HfTiNi2 (P21/m)
functional: DFT (PBEsol)
DOS near EF (about ±0.2 eV): 0.780 states/eV per atom

La5Cu4Zn(110) (P4/mmm), 7.6 Å thick layer
functional: DFT (r2SCAN)
DOS near EF (about ±0.2 eV): 0.965 states/eV per atom

ScRh2Si2 (I4/mmm)
functional: BLYP
DOS near EF (about ±0.2 eV): 0.449 states/eV per atom

RhPdAs(10-10) (P-62m), 16.7 Å thick layer
functional: r²SCAN+D3(BJ)
DOS near EF (about ±0.2 eV): 0.324 states/eV per atom

SrCo2Ga5 (Immm), (100) surface, 5.9 Å film
functional: DFT (r2SCAN)
DOS near EF (about ±0.2 eV): 0.530 states/eV per atom

MgZrAg, (110) film, about 12 Å thick (on the ordered crystal's own axes)
functional: DFT (r2SCAN)
DOS near EF (about ±0.2 eV): 0.712 states/eV per atom

BaCaCu2Si2 (P-3m1)
functional: hybrid DFT (HSE06)
DOS near EF (about ±0.2 eV): 0.512 states/eV per atom

La5In3 (I4/mcm), (101) surface, 11.0 Å film
functional: DFT (r2SCAN)
DOS near EF (about ±0.2 eV): 1.038 states/eV per atom

ZrNiGe(001) (Pnma), 7.3 Å thick layer
functional: DFT (r2SCAN)
DOS near EF (about ±0.2 eV): 0.766 states/eV per atom

YCu4 (I4/mmm)
functional: hybrid DFT (HSE06)
DOS near EF (about ±0.2 eV): 0.339 states/eV per atom

Ti6VRh5(010) (Cmmm), 19.3 Å thick layer
functional: DFT (PBEsol)
DOS near EF (about ±0.2 eV): 0.804 states/eV per atom

TiTaAl2C4 (C2/m)
functional: DFT-LDA
DOS near EF (about ±0.2 eV): 0.339 states/eV per atom

AgCu6(11-20) (R-3), 10.2 Å thick layer
functional: r²SCAN+SOC
DOS near EF (about ±0.2 eV): 0.323 states/eV per atom

Nb4V2Mo3 (P-3m1), (10-10) surface, 3.9 Å film
functional: hybrid DFT (HSE06)
DOS near EF (about ±0.2 eV): 1.009 states/eV per atom

Ta2Au(100) (Fmmm), 9.1 Å thick layer
functional: DFT-LDA
DOS near EF (about ±0.2 eV): 0.993 states/eV per atom

Ca2YAg (P4mm), (110) surface, 10.3 Å film
functional: DFT (PBEsol)
DOS near EF (about ±0.2 eV): 1.198 states/eV per atom